AlCpI2 adsorbed on Al/Ni-terminated NiAl(110) | optB88-vdW//rev-vdW-DF2 (remark: the same calculation in rev-vdW-DF2 missed its lab check on binding energies; some starts fell apart, so it may be short-lived) | ΔG_ads (harmonic approximation, 200 °C, 10 Pa) -0.66 eV | ΔG_ads (harmonic approximation, 300 °C, 10 Pa) -0.39 eV | ΔG_ads (harmonic approximation, 400 °C, 10 Pa) -0.12 eV
SiF2 on Ni/Si-terminated NiSi(111) | RPBE//rev-vdW-DF2 (remark: the same calculation in rev-vdW-DF2 missed its lab check on binding energies; some starts fell apart, so it may be short-lived) | ΔG_ads (harmonic approximation, 200 °C, 10 Pa) -0.42 eV | ΔG_ads (harmonic approximation, 300 °C, 10 Pa) -0.17 eV | ΔG_ads (harmonic approximation, 400 °C, 10 Pa) 0.09 eV
AlCl3 adsorbed on Mo(111) | optB88-vdW//rev-vdW-DF2 (remark: the same calculation in rev-vdW-DF2 missed its lab check on binding energies) | ΔG_ads (harmonic approximation, 200 °C, 10 Pa) -2.54 eV | ΔG_ads (harmonic approximation, 300 °C, 10 Pa) -2.28 eV | ΔG_ads (harmonic approximation, 400 °C, 10 Pa) -2.03 eV
AlH2(CH3)* on Al-terminated Al3Ti(110) | RPBE//rev-vdW-DF2 (remark: the same calculation in rev-vdW-DF2 missed its lab check on binding energies) | ΔG_ads (harmonic approximation, 200 °C, 10 Pa) -0.15 eV | ΔG_ads (harmonic approximation, 300 °C, 10 Pa) 0.11 eV | ΔG_ads (harmonic approximation, 400 °C, 10 Pa) 0.38 eV
SiH3Cl adsorbed on Cu(111) | r2SCAN+rVV10//rev-vdW-DF2 (remark: the same calculation in rev-vdW-DF2 missed its lab check on binding energies) | ΔG_ads (harmonic approximation, 200 °C, 10 Pa) 0.34 eV | ΔG_ads (harmonic approximation, 300 °C, 10 Pa) 0.58 eV | ΔG_ads (harmonic approximation, 400 °C, 10 Pa) 0.82 eV
SiH3CH3 on the silicon-terminated IrSi(011) surface, Miller index referred to axes b < a < c | rev-vdW-DF2 (remark: this method missed its lab check on binding energies) | ΔG_ads (harmonic approximation, 200 °C, 10 Pa) 0.70 eV | ΔG_ads (harmonic approximation, 300 °C, 10 Pa) 0.92 eV | ΔG_ads (harmonic approximation, 400 °C, 10 Pa) 1.13 eV
AlClF2* on Al-terminated Al3Ta(110) | r2SCAN+rVV10//rev-vdW-DF2 (remark: the same calculation in rev-vdW-DF2 missed its lab check on binding energies) | ΔG_ads (harmonic approximation, 200 °C, 10 Pa) -1.38 eV | ΔG_ads (harmonic approximation, 300 °C, 10 Pa) -1.12 eV | ΔG_ads (harmonic approximation, 400 °C, 10 Pa) -0.86 eV
SiH3N(CH3)2 adsorbed on Si-terminated MnP-type RhSi(011) (axes b < a < c) | r2SCAN+rVV10//rev-vdW-DF2 (remark: the same calculation in rev-vdW-DF2 missed its lab check on binding energies; some starts fell apart, so it may be short-lived) | ΔG_ads (harmonic approximation, 200 °C, 10 Pa) -0.55 eV | ΔG_ads (harmonic approximation, 300 °C, 10 Pa) -0.26 eV | ΔG_ads (harmonic approximation, 400 °C, 10 Pa) 0.03 eV
adsorbed cyclo[CH(SiH3)CHCHCHCH] on the Si-terminated tetragonal MoSi2(112) surface | rev-vdW-DF2 (remark: this method missed its lab check on binding energies) | ΔG_ads (harmonic approximation, 200 °C, 10 Pa) -0.28 eV | ΔG_ads (harmonic approximation, 300 °C, 10 Pa) 0.01 eV | ΔG_ads (harmonic approximation, 400 °C, 10 Pa) 0.29 eV
WOBr3_ads on tungsten (110) | RPBE//rev-vdW-DF2 (remark: the same calculation in rev-vdW-DF2 missed its lab check on binding energies; a bond is so stretched that an adsorbate may be little more than its pieces; some starts fell apart, so it may be short-lived) | ΔG_ads (harmonic approximation, 200 °C, 10 Pa) -1.85 eV | ΔG_ads (harmonic approximation, 300 °C, 10 Pa) -1.54 eV | ΔG_ads (harmonic approximation, 400 °C, 10 Pa) -1.23 eV
SiO_ads on rhodium (211) | optB88-vdW//rev-vdW-DF2 (remark: the same calculation in rev-vdW-DF2 missed its lab check on binding energies) | ΔG_ads (harmonic approximation, 200 °C, 10 Pa) -2.53 eV | ΔG_ads (harmonic approximation, 300 °C, 10 Pa) -2.28 eV | ΔG_ads (harmonic approximation, 400 °C, 10 Pa) -2.03 eV
CH3CHCHC(CH3)O* on Al-terminated RuAl(100) | RPBE//rev-vdW-DF2 (remark: the same calculation in rev-vdW-DF2 missed its lab check on binding energies) | ΔG_ads (harmonic approximation, 200 °C, 10 Pa) -0.14 eV | ΔG_ads (harmonic approximation, 300 °C, 10 Pa) 0.16 eV | ΔG_ads (harmonic approximation, 400 °C, 10 Pa) 0.46 eV